Computed values

Y2RuZnC (P4/mmm) by DFT-PBEsol (remark: without LO-TO splitting) -> top zone-centre optical mode 731 cm⁻¹
monoclinic CdInLiSe$_3$ (#8) by DFT-PBEsol -> formation enthalpy -0.7 eV atom⁻¹